Simulation summary

1. BaCrF$_{6}$ (R-3m), -1% biaxial strain in the (0001) plane: r2SCAN+SOC magnetic moment per atom 0.25 μ_B/atom
2. Mn6ZnGaSn4 (P6/mmm): optB86b-vdW magnetic moment per atom 1.14 μ_B/atom
3. MnAl2Te4 (I-42m): HISS magnetic moment per atom 0.00 μ_B/atom
4. Ni3Rh (Pm-3m): DFT (r2SCAN) magnetic moment per atom 0.88 μ_B/atom
5. W$_{3}$Fe (Fm-3m): r2SCAN+SOC (remark: not the ground state) magnetic moment per atom 0.55 μ_B/atom
6. Eu2Bi3 (Immm): PBEsol+SOC magnetic moment per atom 2.72 μ_B/atom
7. Fe$_{5}$Ir (Cmmm): DFT (r2SCAN) magnetic moment per atom 2.44 μ_B/atom
8. YCoSi (P4/nmm): mBEEF magnetic moment per atom 0.01 μ_B/atom